Calculated properties

1. Ti3In, (10-10) slab, ~10 Å thick: hybrid DFT (HSE06) calculated energy gap 0.0 eV
2. AlV3O6 in Cm, No. 8: DFT (r2SCAN) density 4.618 g/cm³, average nearest-neighbor distance 1.904 Å, lattice parameter a 10.98 Å, unit-cell parameter b 2.888 Å, lattice parameter c 6.497 Å, angle β between the conventional lattice vectors a and c 105.7 degrees